Calculated properties

BiAsTe₃ in R3m
functional: HSE06
computed band gap: 0.7 eV

Cr₂Ti₂O₇ in P1̄
functional: HSE06, on the structure from r2SCAN+U
high-frequency dielectric constant: 5.36

Ga₂AlAs₃ in I4̄m2
functional: HSE06
mean atomic volume: 23 A^3/atom

VO in Cmcm, (023) surface
functional: r2SCAN
surface energy σ: 1.7 J/m²